Calculated properties

formula, space group, functional, magnetic moment [μB per atom]
FrAuNpSe3, No. 63, r2SCAN+rVV10, 0.5
GdY2Pd3In3, No. 38, r2SCAN, 0.8
MoCrAs2, No. 26, r2SCAN, 0.5
Ni2RhTe2, No. 11, r2SCAN, 0.0